1. Sr2CaMgF8 (space group I4/mmm): HSE03 calculated bandgap energy 8.21 eV
2. ordered Cd0.5Zn0.5O (space group P3m1), yttrium-on-cadmium substitution, 1 in 9: DFT (PBE) (remark: doubtful: it includes the strain energy of another functional's geometry) energy of substitution -5.58 eV
3. CrB-type YbSi (space group Cmcm), (001) surface, 15.3 Å film: DFT (PBEsol) surface energy σ 1.00 J/m²
4. CaF2 (space group Pnma): DFT (PBE) calculated bandgap energy 7.45 eV; vs measured: CaF2 (Fm-3m): band gap 11.8 eV (indirect)
5. Sn2BiNbO6 (space group R3), ultrathin sheet, 2 layers: HSE06@PBE (remark: doubtful) VBM depth below vacuum 5.44 eV
6. HfTa2C3(10-10) surface (space group P-3m1), 5.5 Å film: DFT (PBE) WF 4.53 eV
7. SnPtSe4, ultrathin sheet: DFT (LDA) calculated bandgap energy 0.73 eV
8. ilmenite LiNbO3: HSE06@PBE calculated bandgap energy 5.90 eV; vs measured: LiNbO3 (phase not stated): band gap 4.19 eV (6 K, indirect, optical absorption)
9. RuNiGe2(100) surface (space group P2_1), 9.5 Å film: DFT (PBE) WF 4.39 eV
10. ordered Ga0.5Al0.5N (space group Cm), neutral aluminum vacancy (site 1 of 2), under -3.6% of biaxial strain in the (100) plane ({0001} on the underlying hexagonal axes), 32-atom cell, from the pure elements: MACE-MPA-0 (machine-learned potential) ΔE_f 8.61 eV
11. TaMo3S8 (space group P-6m2), neutral antisite tantalum on the molybdenum sublattice (site 1 of 2), 36-atom cell: PBE+D3(BJ) average outward displacement of the defect's nearest neighbors 0.034 Å, maximum atomic displacement in the host lattice 0.039 Å
12. ferroelectric orthorhombic HfO2(100) surface, 5.2 Å film: DFT (PBEsol) average distance from each atom to its closest neighbor 1.993 Å, film thickness (nucleus to nucleus) 4.490 Å, minimum nearest-neighbour distance 1.989 Å